With harmonic transition-state theory on r²SCAN+rVV10//rev-vdW-DF2, we obtain for Ir(CH₂CHCH)(CO)₃(a) → Ir(CO)₃(a) + CH₂CHCH(a) on the iridium (111) surface (remark: the same calculation in rev-vdW-DF2 missed its lab check on barriers) a log10 of the forward rate constant in s⁻¹ (200 °C) of 13.0, a log10 of the forward rate constant in s⁻¹ (300 °C) of 13.1, a log10 of the forward rate constant in s⁻¹ (400 °C) of 13.1 and a log10 of the backward rate constant in s⁻¹ (300 °C, per site at unit coverages) of 7.2.
Calculations on the reaction PF3* → PF2* + F* on Si-terminated Mo3Si(110) with harmonic transition-state theory on optB88-vdW//rev-vdW-DF2 (remark: the same calculation in rev-vdW-DF2 missed its lab check on barriers) yield a log10 of the forward rate constant in s⁻¹ (200 °C) of 3.7, a log10 of the forward rate constant in s⁻¹ (300 °C) of 5.2, a log10 of the forward rate constant in s⁻¹ (400 °C) of 6.3, a log10 of the backward rate constant in s⁻¹ (300 °C, per site at unit coverages) of 3.6 and a log10 of the reaction probability per collision from the gas (300 °C) of -0.1.
With harmonic transition-state theory on r²SCAN+rVV10//rev-vdW-DF2, we obtain for the reaction Al(CH3CH(CH2)CH3)(CH2CHCH2)* → Al(CH3CH(CH2)CH3)* + CH2CHCH2* on Al/Co-terminated CoAl(110) (remark: the same calculation in rev-vdW-DF2 missed its lab check on barriers; the slab's lower magnetic state isn't used) a log10 of the forward rate constant in s⁻¹ (200 °C) of 10.4, a log10 of the forward rate constant in s⁻¹ (300 °C) of 10.9, a log10 of the forward rate constant in s⁻¹ (400 °C) of 11.2 and a log10 of the backward rate constant in s⁻¹ (300 °C, per site at unit coverages) of 8.6.
With harmonic transition-state theory on rev-vdW-DF2, we obtain for AlH₂I* → AlH₂* + I* on Mo(110) (remark: this method missed its lab check on barriers; a bond is so stretched that an adsorbate may be little more than its pieces) a log10 of the forward rate constant in s⁻¹ (200 °C) of 11.8, a log10 of the forward rate constant in s⁻¹ (300 °C) of 11.9 and a log10 of the forward rate constant in s⁻¹ (400 °C) of 11.9.
With harmonic transition-state theory on RPBE//rev-vdW-DF2, we obtain for the surface reaction cyclo[CH(CH₂CH₃)CH₂CH₂CH₂CH₂](ads) → cyclo[C(CH₂CH₃)CH₂CH₂CH₂CH₂](ads) + H(ads) on Ru(101̄5) (remark: the reactant is unbound in this method, so this means little) a log10 of the forward rate constant in s⁻¹ (200 °C) of 7.2, a log10 of the forward rate constant in s⁻¹ (300 °C) of 8.1 and a log10 of the forward rate constant in s⁻¹ (400 °C) of 8.8.
Calculations on the reaction cyclo[C(CH2CH3)(SiH3)CHCHCHCH]* → cyclo[C(CH2CH3)(SiH2)CHCHCHCH]* + H* on Si-terminated IrSi(011) (axes b < a < c) with harmonic transition-state theory on optB88-vdW//rev-vdW-DF2 (remark: the same calculation in rev-vdW-DF2 missed its lab check on barriers; a much lower path may exist; it probably has a faster way to split; only an estimate, as no saddle converged) yield a log10 of the forward rate constant in s⁻¹ (200 °C) of -2.9, a log10 of the forward rate constant in s⁻¹ (300 °C) of -0.1, a log10 of the forward rate constant in s⁻¹ (400 °C) of 1.9, a log10 of the backward rate constant in s⁻¹ (300 °C, per site at unit coverages) of -10.2 and a log10 of the reaction probability per collision from the gas (300 °C) of -4.9.
Calculations on the reaction Al(C2H5)(dmap)* → Al(C2H5)* + dmap* on Al/Ni-terminated NiAl(110) (dmap: 1-dimethylamino-2-propoxide) with harmonic transition-state theory on optB88-vdW//rev-vdW-DF2 (remark: the same calculation in rev-vdW-DF2 missed its lab check on barriers; DFT didn't follow the whole path) yield a log10 of the forward rate constant in s⁻¹ (200 °C) of 1.5, a log10 of the forward rate constant in s⁻¹ (300 °C) of 3.5, a log10 of the forward rate constant in s⁻¹ (400 °C) of 4.9 and a log10 of the backward rate constant in s⁻¹ (300 °C, per site at unit coverages) of 9.8.
Calculations on the reaction SiH2I* → SiHI* + H* on Si-terminated TiSi(210) (axes b < c < a) with harmonic transition-state theory on optB88-vdW//rev-vdW-DF2 (remark: the same calculation in rev-vdW-DF2 missed its lab check on barriers) yield a log10 of the forward rate constant in s⁻¹ (200 °C) of 8.3, a log10 of the forward rate constant in s⁻¹ (300 °C) of 9.1, a log10 of the forward rate constant in s⁻¹ (400 °C) of 9.6 and a log10 of the backward rate constant in s⁻¹ (300 °C, per site at unit coverages) of 10.1.
Calculations on OBO* → BO* + O* on Rh(211) with harmonic transition-state theory on RPBE//rev-vdW-DF2 (remark: the barrier may be too low, as DFT didn't follow the whole path) yield a log10 of the forward rate constant in s⁻¹ (200 °C) of -3.6, a log10 of the forward rate constant in s⁻¹ (300 °C) of -0.8, a log10 of the forward rate constant in s⁻¹ (400 °C) of 1.3 and a log10 of the backward rate constant in s⁻¹ (300 °C, per site at unit coverages) of 0.7.
With harmonic transition-state theory on RPBE//rev-vdW-DF2, we obtain for cyclo[CH₂CH₂CHCHCH]* decomposition to adsorbed cyclopentadiene and adsorbed atomic hydrogen on Si-terminated TaSi₂(101̄2) a log10 of the forward rate constant in s⁻¹ (200 °C) of 4.3, a log10 of the forward rate constant in s⁻¹ (300 °C) of 5.9, a log10 of the forward rate constant in s⁻¹ (400 °C) of 7.1 and a log10 of the backward rate constant in s⁻¹ (300 °C, per site at unit coverages) of 8.5.
With harmonic transition-state theory on r²SCAN+rVV10//rev-vdW-DF2, we obtain for the reaction MoH2(Cp)* → MoH(Cp)* + H* on Mo/N-terminated β-Mo2N(001) (remark: the same calculation in rev-vdW-DF2 missed its lab check on barriers) a log10 of the forward rate constant in s⁻¹ (200 °C) of 9.4, a log10 of the forward rate constant in s⁻¹ (300 °C) of 10.0, a log10 of the forward rate constant in s⁻¹ (400 °C) of 10.5 and a log10 of the backward rate constant in s⁻¹ (300 °C, per site at unit coverages) of 11.3.
Calculations on the bond-breaking step that turns adsorbed RhF₃ into adsorbed RhF₂ plus fluorine adatom on Al/Rh-terminated RhAl(110) with harmonic transition-state theory on rev-vdW-DF2 (remark: this method missed its lab check on barriers) yield a log10 of the forward rate constant in s⁻¹ (200 °C) of 7.5, a log10 of the forward rate constant in s⁻¹ (300 °C) of 8.4, a log10 of the forward rate constant in s⁻¹ (400 °C) of 9.1 and a log10 of the backward rate constant in s⁻¹ (300 °C, per site at unit coverages) of -0.1.
With harmonic transition-state theory on rev-vdW-DF2, we obtain for the dissociation of adsorbed cyclo[CH₂CH₂CHCHCH] into adsorbed CpH and H on the Co/Si-terminated CoSi(100) surface (remark: this method missed its lab check on barriers) a log10 of the forward rate constant in s⁻¹ (200 °C) of 4.1, a log10 of the forward rate constant in s⁻¹ (300 °C) of 5.6, a log10 of the forward rate constant in s⁻¹ (400 °C) of 6.7 and a log10 of the backward rate constant in s⁻¹ (300 °C, per site at unit coverages) of 8.5.
Calculations on CH₂CH(a) → CH₂(a) + CH(a) on the cobalt (0001) surface with harmonic transition-state theory on rev-vdW-DF2 (remark: this method missed its lab check on barriers) yield a log10 of the forward rate constant in s⁻¹ (200 °C) of 5.3, a log10 of the forward rate constant in s⁻¹ (300 °C) of 6.6, a log10 of the forward rate constant in s⁻¹ (400 °C) of 7.6 and a log10 of the backward rate constant in s⁻¹ (300 °C, per site at unit coverages) of 6.4.
With harmonic transition-state theory on r²SCAN+rVV10//rev-vdW-DF2, we obtain for H atom transfer from adsorbed CH₃C(CH)OH to the Al-terminated RuAl(100) surface, leaving CH₃C(CH)O* (remark: the same calculation in rev-vdW-DF2 missed its lab check on barriers) a log10 of the forward rate constant in s⁻¹ (200 °C) of 9.4, a log10 of the forward rate constant in s⁻¹ (300 °C) of 10.0, a log10 of the forward rate constant in s⁻¹ (400 °C) of 10.4 and a log10 of the backward rate constant in s⁻¹ (300 °C, per site at unit coverages) of 2.8.
Calculations on the reaction SiF3* → SiF2* + F* on Ni/Si-terminated NiSi(111) with harmonic transition-state theory on optB88-vdW//rev-vdW-DF2 (remark: the same calculation in rev-vdW-DF2 missed its lab check on barriers) yield a log10 of the forward rate constant in s⁻¹ (200 °C) of 5.1, a log10 of the forward rate constant in s⁻¹ (300 °C) of 6.3, a log10 of the forward rate constant in s⁻¹ (400 °C) of 7.2 and a log10 of the backward rate constant in s⁻¹ (300 °C, per site at unit coverages) of 4.4.
Calculations on the conversion of adsorbed WBr₅ and adsorbed SiH₃ into adsorbed WBr₄ and adsorbed SiH₃Br on Si-terminated tetragonal WSi₂(112) with harmonic transition-state theory on optB88-vdW//rev-vdW-DF2 (remark: the same calculation in rev-vdW-DF2 missed its lab check on barriers; further bonds break past the saddle) yield a log10 of the forward rate constant in s⁻¹ (200 °C, per site at unit coverages) of 6.7, a log10 of the forward rate constant in s⁻¹ (300 °C, per site at unit coverages) of 8.0 and a log10 of the forward rate constant in s⁻¹ (400 °C, per site at unit coverages) of 9.0.
Calculations on H atom transfer from adsorbed CH₃CHCHC to the Al-terminated Al₃Ti(110) surface, leaving CH₂CHCHC* with harmonic transition-state theory on r²SCAN+rVV10//rev-vdW-DF2 (remark: the same calculation in rev-vdW-DF2 missed its lab check on barriers) yield a log10 of the forward rate constant in s⁻¹ (200 °C) of 1.1, a log10 of the forward rate constant in s⁻¹ (300 °C) of 3.1, a log10 of the forward rate constant in s⁻¹ (400 °C) of 4.5 and a log10 of the backward rate constant in s⁻¹ (300 °C, per site at unit coverages) of 5.4.
Calculations on the reaction CH3CH(CH3)N* + O* → CH3C(CH3)N* + OH* on Cu(111) with harmonic transition-state theory on RPBE//rev-vdW-DF2 yield a log10 of the forward rate constant in s⁻¹ (200 °C, per site at unit coverages) of 4.7, a log10 of the forward rate constant in s⁻¹ (300 °C, per site at unit coverages) of 6.2, a log10 of the forward rate constant in s⁻¹ (400 °C, per site at unit coverages) of 7.3 and a log10 of the backward rate constant in s⁻¹ (300 °C, per site at unit coverages) of -1.3.
With harmonic transition-state theory on r²SCAN+rVV10//rev-vdW-DF2, we obtain for *MoI₃ → *MoI₂ + *I on t-MoSi₂(112) (tetragonal phase, Si-terminated) (remark: the same calculation in rev-vdW-DF2 missed its lab check on barriers) a log10 of the forward rate constant in s⁻¹ (200 °C) of 12.1, a log10 of the forward rate constant in s⁻¹ (300 °C) of 12.2, a log10 of the forward rate constant in s⁻¹ (400 °C) of 12.2 and a log10 of the backward rate constant in s⁻¹ (300 °C, per site at unit coverages) of 9.3.
Calculations on the bond-breaking step that turns adsorbed CH₃CCHC(CH₃)O into adsorbed CH₃CCHCCH₃ plus oxygen adatom on Al/Ir-terminated IrAl(110) with harmonic transition-state theory on rev-vdW-DF2 (remark: this method missed its lab check on barriers) yield a log10 of the forward rate constant in s⁻¹ (200 °C) of 7.9, a log10 of the forward rate constant in s⁻¹ (300 °C) of 8.7, a log10 of the forward rate constant in s⁻¹ (400 °C) of 9.3 and a log10 of the backward rate constant in s⁻¹ (300 °C, per site at unit coverages) of 3.4.
Calculations on the reaction TaCp(CO)4* → TaCp(CO)3* + CO* on Al-terminated Al3Ta(110) precovered with 17.2 Al per nm² (A = 1.86 nm²) with harmonic transition-state theory on r²SCAN+rVV10//rev-vdW-DF2 (remark: the same calculation in rev-vdW-DF2 missed its lab check on clean surfaces' barriers; may be too fast, as any rise to the separated fragments isn't counted) yield a log10 of the forward rate constant in s⁻¹ (200 °C) of 4.0, a log10 of the forward rate constant in s⁻¹ (300 °C) of 5.6, a log10 of the forward rate constant in s⁻¹ (400 °C) of 6.7 and a log10 of the reaction probability per collision from the gas (300 °C) of -7.5.
Calculations on the reaction HCl* → Cl* + H* on Si-terminated Mo5Si3(110) with harmonic transition-state theory on RPBE//rev-vdW-DF2 yield a log10 of the forward rate constant in s⁻¹ (200 °C) of 9.9, a log10 of the forward rate constant in s⁻¹ (300 °C) of 10.3, a log10 of the forward rate constant in s⁻¹ (400 °C) of 10.5, a log10 of the backward rate constant in s⁻¹ (300 °C, per site at unit coverages) of -1.8 and a log10 of the reaction probability per collision from the gas (300 °C) of -4.0.
Calculations on Al(CH₃)₂Cl* → Al(CH₃)₂* + Cl* on W(110) with harmonic transition-state theory on r²SCAN+rVV10//rev-vdW-DF2 (remark: the same calculation in rev-vdW-DF2 missed its lab check on barriers; it probably has a faster way to split) yield a log10 of the forward rate constant in s⁻¹ (200 °C) of 12.1, a log10 of the forward rate constant in s⁻¹ (300 °C) of 12.2, a log10 of the forward rate constant in s⁻¹ (400 °C) of 12.3, a log10 of the backward rate constant in s⁻¹ (300 °C, per site at unit coverages) of 8.4 and a log10 of the reaction probability per collision from the gas (300 °C) of 0.0.